Calculated properties

amorphous HfO2 capacitor with Ti3AlC(001) electrodes, O atom (bonded to 1 Ti at 1.98 Å and 2 Hf at 2.02 to 2.06 Å; 4.1 Å from the defect's centre; 2.0 Å into the amorphous HfO2 from the electrode's outer plane) at O on C's site (2.0 Å into the electrode from the electrode's outer plane) in a stack by LAK ΔSCF on r2SCAN geometries (remark: atoms' shifts narrowly missed their lab check; one small model of the interface; the stack's own moments are left out) => core-level O 1s binding-energy shift (relative to the same atom without the defect) 0.07 eV
wurtzite GaN [P63mc, #186], lead-for-gallium substitution (Pb(Ga)), charge 0, spin 1/2, about C3v symmetry, nucleus: Ga with 4 N at 1.92 to 1.96 Å, 3.96 Å from the atom with the most spin, mean of 6 alike by r2SCAN on HSE06 geometries (remark: the isotropic part lacks core polarization; in a test radical the isotropic part was over 25% off the all-electron value) => isotropic ⁶⁹Ga hyperfine coupling a -16.2 MHz, axial ⁶⁹Ga hyperfine coupling b (A∥ = a + 2b) 0.45 MHz
transition state of the gas-phase protolysis Ru(EtCp)(dmpd) + HI → Ru(dmpd)I + EtCpH, singlet path; EtCpH: 1-ethylcyclopentadiene, dmpd: 2,4-dimethylpentadienyl by ωB97X-D3(BJ) (remark: a structure keeps a stray imaginary mode) => Ru-C distance (breaking bond) 2.18 Å, Ru-C Mayer bond order (breaking bond) 1.24, H-I distance (breaking bond) 1.64 Å, H-I Mayer bond order (breaking bond) 0.82, Ru-I distance (forming bond) 3.02 Å, Ru-I Mayer bond order (forming bond) 0.30
clean Al(111) surface, band of the bend of CH bonded to two C (the 6th highest in wavenumber of 6 such; 2 modes per cell) at the reacting site after the step RuCp2 → Ru(C5H5)* + C5H5*, slab model with a cell area of 1.1 nm² by r2SCAN+rVV10 (remark: such values missed their lab check in r2SCAN+rVV10; the product may have lower forms) => harmonic wavenumber of the band's lowest mode 749 cm-1, harmonic wavenumber of the band's highest mode 766 cm-1
bulk BP (F-43m) in which 1.56% of the boron sites are occupied by carbon (impurity density 6.7×10²⁰ cm⁻³), periodic neutral impurities, r2SCAN lattice of the undoped host, spin-orbit coupling neglected by r2SCAN meta-GGA (remark: the same calculation in HSE06 missed its lab check) => theoretical change in the band gap on doping (between the host-like band edges) -0.061 eV
CaF2 [Fm-3m], Re on Ca's site by HSE06 hybrid DFT => distance from the Re atom to its nearest neighbour, F (charge -2) 1.98 Å, displacement of the Re atom from the lattice site (charge -2) 1.01 Å, distance from the Re atom to its nearest neighbour, F (charge -3) 2.43 Å, displacement of the Re atom from the lattice site (charge -3) 0.90 Å, distance from the Re atom to its nearest neighbour, F (charge -4) 2.77 Å, displacement of the Re atom from the lattice site (charge -4) 0.92 Å
P on Si's site near the interface of SiO2 on the polar faces of 4H-SiC, 2.3 Å into the amorphous SiO2 from interface 2, the C face, (000-1), of 4H-SiC against SiO2, at a site bonded to 1 C + 3 O by r2SCAN meta-GGA (remark: one site in one model; its depth differs with its charge; the same calculation in HSE06 missed its lab check) => effective correlation energy U (charge 0) -1.67 eV
BN [F-43m], vacancy of N next to interstitial H, charge +1, spin 1/2, about C3v symmetry, nucleus: N with 4 B at 1.49 to 1.58 Å, 2.98 Å from the atom with the most spin, mean of 3 alike by r2SCAN on HSE06 geometries (remark: in a test radical the isotropic part was over 25% off the all-electron value) => isotropic ¹⁴N hyperfine coupling a 3.33 MHz, axial ¹⁴N hyperfine coupling b (A∥ = a + 2b) 1.24 MHz
subsurface interstitial S under the Ta(110) surface, 1.6 S atoms/nm², most stable site 2.15 to 4.3 Å deep by BEEF-vdW on rescaled rev-vdW-DF2 geometries (remark: the same calculation in rev-vdW-DF2 missed its lab check on pure metals) => absorption energy (S taken from gaseous H2S minus H2, negative if exothermic) 0.23 eV, energy relative to S on the surface 3.57 eV
clean Si0.75Ge0.25(001)-2×1, band of the antisymmetric P-H stretch of PH2 bonded to Si (one mode per cell) at the reacting site after the step PH3(g) → PH2* + H* (at the two atoms of one dimer (bare Si and bare Si)), slab model with a cell area of 2.4 nm² by DFT (PBEsol) (remark: the product may have lower forms) => harmonic wavenumber 2279 cm-1
c-BAs, silicon-silicon pair (Si(As)–Si(B)), global-minimum configuration found for each charge state by DD-r2SCAN (remark: not checked against measurements) => relaxation volume (charge 0) 11.6 Å³, slope of the formation energy with tensile biaxial strain in the (001) plane (charge 0) -161 meV/%, slope of the formation energy with tensile strain under uniaxial stress along [110] (charge 0, minimum over orientations) -83 meV/%, slope of the formation energy with tensile strain under uniaxial stress along [110] (charge 0, maximum over orientations) -75 meV/%
bare α-Al2O3(0001), surface Al atom (bonded to 5 O; 0.7 Å below the adsorbate-free surface's top heavy atom) beside reacted SiCl2 (split into Si (on O) and 2 × Cl (on Al)), coverage 0.73 per nm² by r2SCAN ΔSCF on r2SCAN+rVV10 geometries (remark: its lab check passed, but had no case like this; its calibration, in a metal, may not carry over; other products may be lower) => core-level Al 2p3/2 binding energy (from the vacuum level of the adsorbate-free surface, calibrated to one measured line) 78.76 eV